First-principles data

gallium aluminum fluoride GaAlF₆ (space group R3̄) | DFT-r2SCAN | electronic permittivity: 2.07 | lowest optical vibration at Γ: 138 cm⁻¹ | highest vibration at Γ, with the longitudinal shift: 750 cm⁻¹
lithium beryllium phosphide LiBeP (space group P6₃mc) | HSE06 with spin-orbit coupling where it matters, over all directions | mean electron mass: 0.43 electron masses